Computed values

| Crystal | Symmetry | System | Method | Remark | Result |
|---|---|---|---|---|---|
| freestanding (101)-oriented tetragonal ZrO₂ (P42/nmc) thin film with a thickness of 5 cation layers | - | nitrogen incorporated at both surfaces, 1 × (2 N replacing 3 O) per side in each 45 Å² surface cell, axes of the 3.6 × 3.6 × 5.2 Å cell | r²SCAN+rVV10 | not checked against measurements; it may have no barrier to the lower form; only metastable | mean bond length of N bound to 4 cations (at the face with the lower vacuum level) 2.15 Å; mean Bader charge of N bound to 4 cations (at the face with the lower vacuum level) -1.70 e; mean bond length of O bound to 2 cations (at the face with the lower vacuum level) 2.00 Å; mean Bader charge of O bound to 2 cations (at the face with the lower vacuum level) -1.31 e; mean bond length of O bound to 3 cations (at the face with the lower vacuum level) 2.20 Å; mean Bader charge of O bound to 3 cations (at the face with the lower vacuum level) -1.35 e |
| a-SiO₂ (4.1 OH/nm²) | - | band of the bend of OH bonded to Si (the highest in wavenumber of 4 such; one mode per cell), 1.5 nm² surface cell | r²SCAN+rVV10 | not checked against measurements; one small patch, and a learned potential made the glass | infrared intensity (per cell, field normal to the surface) 30 km/mol |
| aqueous conversion of [SnF(OH)(H2O)2] (seesaw, singlet) to [SnF(OH)(H2O)] (trigonal pyramidal, singlet) | - | atom balance closed with H2O(liq) | PBE0-D3(BJ)/SMD//B3LYP-D4 with no outer waters | not checked against measurements | standard Gibbs energy change at 25 °C -8.3 kJ/mol |
| bare Ru(0001) | - | C atom (bonded to N and 2 C, and to Ru of the surface; C-N 1.38 Å, C-C 1.42 to 1.46 Å, C-surface Ru 2.19 Å) of intact adsorbed benzotriazole, coverage 0.99 per nm² | PBEsol ΔSCF on r²SCAN+rVV10 geometries | not checked against measurements | core-level C 1s binding-energy shift (relative to C bonded to N and 2 C in gaseous benzotriazole, 1.38, 1.40 and 1.41 Å from its heavy neighbours, after adding the adsorbate-free surface's work function) -0.62 eV |
| reaction Rh(CO)* → Rh* + CO* on Rh(111) precovered with 9.9 AlCl per nm² | - | supercell area of 1.01 nm² | RPBE//rev-vdW-DF2 | the layer rearranges into a higher form than its reference, and a lower one may exist; an adsorbed state may be short-lived | reverse activation barrier from the separately adsorbed products 0.23 eV |
| B at the Σ11 (332)[1-10] symmetric tilt grain boundary in bcc Mo | - | one solute atom per 0.93 nm² | RPBE | only its sign in r2SCAN was checked against measurements | Rice-Wang change in the work of separation per solute atom (negative if embrittling) (solute left where the cleavage finds it) 0.36 eV |
| SiO₂/4H-SiC (polar faces, model 4) | - | Si atom (bonded to 3 O at 1.61 to 1.67 Å and 1 C at 1.85 Å; 0.9 Å into the amorphous SiO2 from the interface at the C face (000-1) of 4H-SiC) in a stack | HSE06 hybrid DFT | one small model of the interface | intrinsic-atomic-orbital (IAO) charge of Si (ground state) 1.64 e |
| Pt | Fm-3m | interstitial F, most stable site, F next to 4 Pt | r2SCAN meta-GGA | run without spin, though r2SCAN would give the crystal moments; rough, from a coarse k-mesh | relaxation volume 16.6 Å³ |
| oxygen interstitial close to the amorphous Al₂O₃/amorphous InGaZn₄O₇ interface | - | distance to interface 2 = 2.5 Å, in a-InGaZn₄O₇, CN(In) = 3 at q = 0, CN(In) = 3 at q = -2 | HSE06 hybrid DFT | one site in one model | net spin moment (charge state -2) 0.00 μB; length of the O atom's shortest bond, to In (charge state -2) 2.065 Å; intrinsic atomic orbital (IAO) charge of the O atom (charge state -2) -0.87 e |
| atomic Br adsorbed on Si/Ti-terminated C54-TiSi2(131) (axes a < b < c) | - | - | optB88-vdW//rev-vdW-DF2 | the same calculation in rev-vdW-DF2 missed its lab check | adsorption energy (negative if bound) -3.81 eV; formation energy (against HBr(g) and H2(g)) -2.19 eV |
| bare NiAl(110) surface | - | C atom (in C4H10Ga; bonded to 2 H, C and Ga; one of 2 alike) of reacted GaEt3 (split into C4H10Ga (on Al and Ni) and C2H5 (on Al and Ni)), adsorbate coverage of 1.08 per nm² | r²SCAN ΔSCF on r²SCAN+rVV10 geometries | not checked against measurements; other products may be lower | core-level C 1s binding-energy shift (relative to C bonded to 2 H, C and Ga in gaseous GaEt3, after adding the adsorbate-free surface's work function) -1.31 eV; initial-state part of the C 1s shift (relative to C bonded to 2 H, C and Ga in gaseous GaEt3, after adding the adsorbate-free surface's work function) 0.88 eV; final-state (screening) part of the C 1s shift (relative to C bonded to 2 H, C and Ga in gaseous GaEt3, after adding the adsorbate-free surface's work function) -2.19 eV |
| C + Ir system (two neutral atoms in free space) | - | pair energy minus the sum of the isolated-atom energies, lowest state found | scalar-relativistic ωB97M-V | not checked against measurements | interaction energy (0.2 Å apart) 7286.0 eV; interaction energy (0.25 Å apart) 4468.2 eV; interaction energy (0.3 Å apart) 2920.5 eV; interaction energy (0.35 Å apart) 1968.1 eV; interaction energy (0.4 Å apart) 1361.5 eV; interaction energy (0.45 Å apart) 968.4 eV |
| amorphous Al₂O₃ slab terminated by 7.2 F per nm² | - | reaction F* + MoOCl4 → Cl* + MoOFCl3, surface cell area 1.11 nm² | r²SCAN+rVV10 | this method missed its lab check on barriers; a lower path may exist; one patch of a glass that a learned potential made; the slab has a lower form | transition-state energy (relative to the separated reactants) -0.31 eV |
| hexagonal NbSi₂ | P6₂22 | free-standing (0001) slab, 0.88 nm thick,, 4 atomic layers thick, [101̄0] transport direction, T = 300 K | r2SCAN meta-GGA | not checked against measurements | ballistic conductance per width 6.95 G₀/nm; ballistic conductance per cross-sectional area 0.613 ×10¹⁵ S/m²; ratio to the bulk's ballistic conductance per area 1.78; ratio to the bulk's conductivity (at the same constant relaxation time) 1.53 |
| free-standing (001) slab of monoclinic (P21/c) HfO₂ with 6 cation layers | - | each face with 2 O exchanged for NH per 26 Å² | one-shot HSE06 on r²SCAN+rVV10 orbitals and geometries | not checked against measurements; sensitive to the arrangement of H; the k-mesh can miss a band edge | electron affinity (from the bulk band edge, mean of both faces) 0.81 eV |
| AlN | P6₃mc | ordered alloy with In substituting for 1 of 8 Al atoms, wurtzite-type, uncharged Al₇InN₈ cell in space group P3m1, under pure shear stress along [1̄21̄0] on (101̄0), remaining stresses relaxed | r2SCAN meta-GGA | - | strain energy (at 1.4% shear strain) 0.8 meV/atom; strain energy (at 3.5% shear strain) 5.0 meV/atom; strain energy (at 7% shear strain) 19.7 meV/atom; strain energy (at 10.5% shear strain) 43.4 meV/atom; strain energy (at 14% shear strain) 74.9 meV/atom; strain energy (at 17.5% shear strain) 112.5 meV/atom |